Compound	Space group	Case	Theory	Remark	Result
rhombohedral Ba2AsCl	R-3m, #166	keeping the Ba2PCl lattice	DFT-PBEsol	doubtful	hole mass (harmonic mean over directions) 1.033 m_e
cubic Ga3Pt	Pm-3n, #223	-	DFT-PBEsol	-	volume 15.5 Å³ per atom
monoclinic Ca6AsP2I3	C2/m, #12	-	DFT-PBEsol	-	longitudinal speed of sound in a polycrystal 4.260 km/s; transverse speed of sound in a polycrystal 2.488 km/s; elastic Debye temperature 267.3 K
HfTaC2	P-3m1	-	DFT-r2SCAN	-	resistivity at 300 K 34.4 μΩ cm